Calculated properties

- LaYLuAlO6 (R3): r²SCAN+D3(BJ) (remark: doubtful: it includes the strain energy of another functional's geometry) energy of mixing from Y2LuAlO6 and La2LuAlO6 in the R-3 structure 5.419 meV/atom